First-principles data

* cubic ordered Si0.5Ge0.5 [F-43m, #216], PKA on the Si sublattice, PKA bonded to 4 Ge, 144-atom supercell, T = 0 K, recoil about 3° off [111] and 3° from the direction to a bonded neighbor, impact parameter 0.1 Å with the Ge atom 2.4 Å ahead, single trajectory at a PKA energy of 15.7 eV: r2SCAN molecular dynamics number of surviving Ge vacancies 0.00, number of surviving Si vacancies 1, residual misplaced atom count (interstitial, shifted or anti-site) 2, N_repl (same-species replacements) 0.00, final distance of the primary recoil atom from its original lattice site 1.4 Å